Simulation summary

W2Rh2CoAl5 (P1), P1 order
functional: optPBE-vdW
D(E) averaged from about 0.4 eV below to about 0.4 eV above E_F: 0.457 states/eV per atom

W2Ir3Ru3 (P-3m1), on the lattice of Nb2Ir3Ru3
functional: HSE06
D(E) averaged from about 0.4 eV below to about 0.4 eV above E_F: 0.338 states/eV per atom

ZrNbSe3Te (Pm), +3% biaxial strain in the (001) plane, other dimensions held
functional: r2SCAN+rVV10
D(E) averaged from about 0.4 eV below to about 0.4 eV above E_F: 0.562 states/eV per atom
elastic strain energy: 18.83 meV atom⁻¹
avg. in-plane stress (+ = tension): 3.649 GPa

Pd3Ni4 (Imm2), no spin
functional: HISS
D(E) averaged from about 0.4 eV below to about 0.4 eV above E_F: 0.655 states/eV per atom

dicobalt carbide (Pbcn)
functional: LDA
D(E) averaged from about 0.4 eV below to about 0.4 eV above E_F: 1.043 states/eV per atom

Mn3PtPdNi7 (Pmmm), at 6 GPa
functional: LDA
D(E) averaged from about 0.4 eV below to about 0.4 eV above E_F: 1.195 states/eV per atom
spin polarization P close to the Fermi level: 25.53 %
maximum site-projected spin moment: 3.009 μ_B

Cu6Hf2TaAs6 (P-31m), +3% biaxial strain in the (11-20) plane
functional: PBEsol
D(E) averaged from about 0.4 eV below to about 0.4 eV above E_F: 0.368 states/eV per atom
elastic strain energy: 14.90 meV atom⁻¹
avg. in-plane stress (+ = tension): 4.841 GPa

Nb2Mo2Cr6CoNi (P2/m)
functional: HSEsol
D(E) averaged from about 0.4 eV below to about 0.4 eV above E_F: 0.712 states/eV per atom

mu-Nb6Co7 (R-3m)
functional: r2SCAN+SOC
D(E) averaged from about 0.4 eV below to about 0.4 eV above E_F: 1.008 states/eV per atom
maximum site-projected spin moment: 1.820 μ_B
maximum magnitude of the site-projected orbital moment: 0.096 μ_B

Y6In3O2 (I4/mmm)
functional: rMS-RPBEl
D(E) averaged from about 0.4 eV below to about 0.4 eV above E_F: 0.524 states/eV per atom

MgZrCoRh (P-42m), on the lattice of MgZrRuRh
functional: PBEsol
D(E) averaged from about 0.4 eV below to about 0.4 eV above E_F: 0.456 states/eV per atom
Voigt–Reuss–Hill shear modulus: 57.77 GPa
E_VRH: 149.7 GPa
c11: 189.8 GPa
c12: 109.0 GPa
c13: 77.80 GPa

Si3C2Sn (P3m1), +1.5% biaxial strain in the (0001) plane
functional: PBEsol
D(E) averaged from about 0.4 eV below to about 0.4 eV above E_F: 0.123 states/eV per atom
elastic strain energy: 5.705 meV atom⁻¹
avg. in-plane stress (+ = tension): 3.913 GPa